Calculated properties

According to PBEsol, the band of the antisymmetric Si-O stretch of OH bonded to Si (mixed with the bend of OH bonded to Si; one mode per cell) at the reacting site before the step O-H* + (O)2Hf(C5H5)(NMe2)* → (O)3Hf(C5H5)* + HNMe2 (earlier: HfCp(NMe2)3 binds at O-H and loses NMe2 as HNMe2, then the grafted group loses NMe2 as HNMe2 to another O-H) on amorphous SiO2 with 4.1 OH per nm² (1.5 nm² cell) (remark: not checked against measurements; one small patch, and a learned potential made the glass; rough, from few k-points) has an integrated IR absorption intensity per cell, summed over both in-plane polarisations of 56 km/mol.
At the r2SCAN+rVV10 level, the band of the bend of OH bonded to two Zn (mixed with the bend of OH bonded to Ga; the higher in wavenumber of 2 such; one mode per cell) at the reacting site after the step O-H* + O-ZnEt* → (O)2Zn* + C2H6 (earlier: ZnEt2 binds at O-H and loses Et as C2H6) on amorphous InGaZnO₄ with 6.9 OH/nm² (cell area 1.2 nm²) (remark: not checked against measurements; one small patch, and a learned potential made the glass; the product may have lower forms) shows an infrared intensity per cell for polarization perpendicular to the surface of 3.4 km/mol.